At the DFT-r2SCAN level, CeOF2 (space group P21/c) (no spin) shows a shear modulus of elasticity of 46.3 GPa and a modulus of elasticity of 125 GPa.